| formula | case | theory | remark | energy barrier [eV] | energetic span δE, max(Ej − Ei) with state j after state i, desorption included [eV] |
|---|---|---|---|---|---|
| amorphous SiO₂ with 4.1 OH/nm² | reaction O-H* + O-Fe(C5H5)* → (O)2Fe* + CpH (later ligand exchange; following O-H* + FeCp2 → O-Fe(C5H5)* + CpH; the grafted Fe is bonded to one O and one OH of the surface), 1.45 nm² surface cell | HSE06-D3(BJ)//r2SCAN+rVV10 | r2SCAN+rVV10 missed its lab check on barriers; a spin crossing wasn't calculated; a structure isn't fully relaxed; its electronic state is in doubt; may be largely strain; one patch of a glass that a learned potential made; the path was followed in a higher electronic state | 2.13 | 2.13 |